DFT results

At the rev-vdW-DF2 level, solid Ga(dmap)2Cl (2 formula units per primitive cell of the P-1 molecular crystal) (remark: this method missed its lab check on differences between like compounds; this functional's sublimation energies depend on the pseudopotentials) shows an electronic sublimation energy (no vibrational corrections) of 115.5 kJ mol⁻¹, a sublimation enthalpy ΔH_sub at 298 K of 111.0 kJ mol⁻¹, an energy required to separate the crystal into isolated molecules frozen at their crystal geometry of 117.8 kJ mol⁻¹ and a conformational energy change from the in-crystal to the relaxed gas-phase geometry of -2.3 kJ mol⁻¹.